Task: estimate the r²SCAN result for the (001) FeBe surface (#123).
Answer: surface energy 2.50 J/m2

Task: estimate the r²SCAN+U result for the (010) Gd2FeSbO7 surface (#74).
Answer: surface energy 1.15 J/m2

Q: What does r²SCAN give for the (112) NdMgGa2 surface (#141)?
A: The surface energy is 1.10 J/m2.

Q: What does r²SCAN+U give for the (10-14) Ca2Fe10O17 surface (#150) (remark: may be polar)?
A: The surface energy is 1.22 J/m2.

Q: What does r²SCAN+rVV10 give for the (0001) surface of Bi2Cu2Se5 (P3m1) (another cut)?
A: The surface energy is 0.18 J/m2.

Q: What does r²SCAN give for the (101) FeCoP2 surface (#11) (non-spin-polarized)?
A: The surface energy is 1.89 J/m2.

Q: What does r²SCAN give for the (132) IrPd4Sb5 surface (#15)?
A: The surface energy is 0.80 J/m2.

Q: What does r²SCAN give for the (100) hafnium orthosilicate surface (#141)?
A: The surface energy is 1.16 J/m2.